At the r2SCAN-D4//ωB97X-D3(BJ) level, the gas-phase oxidative addition Cu(acac) + CH3OH → CuH(CH3O)(acac) (acac: acetylacetonate) (remark: the same calculation in ωB97M-V missed its lab check on activation energies) shows an enthalpy of activation at 298 K (singlet pathway, from separated reactants) of 21.4 kJ/mol. According to ωB97M-V//ωB97X-D3(BJ), the gas-phase abstraction Cu(Me-amd) + CH3 → Cu(CH3NC(CH2)NCH3) + CH4 (Me-amd: N,N'-dimethylacetamidinate) (remark: this method missed its lab check on activation energies) has a Δ‡H at 298 K (doublet PES, referenced to separated reactants) of 42.9 kJ/mol. According to CCSD(T)//ωB97X-D3(BJ), the metathesis reaction SiH2I2 + SiH(CH3)3 → SiH3I + SiI(CH3)3 in the gas phase (remark: not checked against measurements; part of the path wasn't followed, so the barrier may be higher; its basis overbinds saddles with such heavy atoms, so the barrier is probably too low) has an enthalpy of activation at 298 K (singlet pathway, from separated reactants) of 141.6 kJ/mol. According to r2SCAN-D4//ωB97X-D3(BJ), the gas-phase silylation reaction MoOF4 + Si2Cl6 → MoO(SiCl3)F3 + SiCl3F (remark: not checked against measurements) has an enthalpy of activation at 298 K (singlet pathway, from separated reactants) of 141.0 kJ/mol. At the PBE0-D3(BJ)//ωB97X-D3(BJ) level, the vapor-phase conversion of ZrF4 and SiCl3 into ZrF3 and SiCl3F by an abstraction mechanism (remark: the same calculation in ωB97M-V missed its lab check on activation energies) shows a Δ‡H at 298 K (doublet PES, referenced to separated reactants) of 26.1 kJ/mol. At the ωB97M-V//ωB97X-D3(BJ) level, the gas-phase reaction In(CH3)3 + HBr → In(CH3)2Br + CH4 (remark: this method missed its lab check on activation energies) shows an enthalpy of activation at 298 K (singlet pathway, from separated reactants) of 7.4 kJ/mol. According to ωB97M-V//ωB97X-D3(BJ), the gas-phase ligand exchange Mo((CH3)3CN)2(N(CH3)2)2 + SiH2Cl2 → MoH((CH3)3CN)2(N(CH3)2) + SiHCl2N(CH3)2 (remark: not checked against measurements) has an enthalpy of activation at 298 K (singlet pathway, from separated reactants) of -6.5 kJ/mol. At the r2SCAN-D4//ωB97X-D3(BJ) level, the gas-phase ligand exchange GeH4 + TiCl4 → GeH3Cl + TiHCl3 (remark: not checked against measurements) shows an enthalpy of activation at 298 K (singlet pathway, from separated reactants) of 140.5 kJ/mol.